compound  space group  measured  functional  result
Lu5PtTe4  No. 166  -  r2SCAN+rVV10  mass per unit volume 9.89 g/cc; formation energy with respect to competing phases 93 meV/atom; cohesive energy per atom 5.23 eV atom⁻¹; Fermi-level density of states 0.42 per eV per atom
LiAgSe  No. 216  -  r2SCAN, with polar phonons by Feynman's polaron  large-polaron mass m_pol (electrons) 0.118 m₀; hole large-polaron effective mass 0.829 m₀
LiCaIrH6  No. 156  -  r2SCAN  magnetic moment 0.0 Bohr magnetons per atom
In2TeSe  No. 166  -  r2SCAN  ΔHf -0.5 eV atom⁻¹
Ta2AuC  No. 194  -  r2SCAN  volume per atom 15 A^3/atom
ZrNb2GeC2  P63/mmc  -  r2SCAN  magnetic moment 0.0 Bohr magnetons per atom
Sr2GeP4  No. 122  -  r2SCAN  electron density-of-states effective mass 2.738 m₀; effective electron mass mn* in the direction of lowest mass 0.96 m₀; electron effective mass in the heaviest direction 1.65 m₀; energy of the next band above the CBM at the same k-point, relative to the CBM 0.68 eV; density of states effective mass of holes mdh 3.613 m₀; minimum eigenvalue of the hole effective-mass tensor 1.47 m₀
Ba2PdTe  No. 166  -  r2SCAN+rVV10  static dielectric constant κ 16
CsHgCl3  P4/mbm  -  r2SCAN+rVV10  ΔHf -1.5 eV atom⁻¹
KBaSb2O6  Fm-3m  -  r2SCAN  mass per unit volume 6.17 g/cc; formation energy with respect to competing phases 59 meV/atom; cohesive energy per atom 4.47 eV atom⁻¹; Fermi-level density of states 0.07 per eV per atom
thallium antimony disulfide  No. 15  TlSbS2 (weissbergite, P-1): density = 5.79 g/cm³  r2SCAN+rVV10  mass per unit volume 5.97 g/cc; formation energy with respect to competing phases 21 meV/atom; cohesive energy per atom 3.22 eV atom⁻¹
Pb2SnTeSe2  No. 164  -  r2SCAN+rVV10  volume per atom 30 A^3/atom